1. Sr4CdF10 (I4/m, #87): r²SCAN V/N 15.5 Å³ per atom